First-principles data

At the r²SCAN+rVV10 level, the reaction [C5H14NSi]* + Mo(NMe2)4 → NMe2* + [C5H14NSi]Mo(NMe2)3* (Mo(NMe2)4 = tetrakis(dimethylamido)molybdenum) at a full inhibitor layer of (dimethylamino)trimethylsilane (bound by SiMe3(NMe2) → SiC5H14N* + ½ H2; 2.0 per nm²) on clean (110) facet of W (1.48 nm² cell) shows a net Bader charge of the reacting W atom at the TS of 0.27 e and a net Bader charge of the reacting Mo atom at the TS of 1.76 e.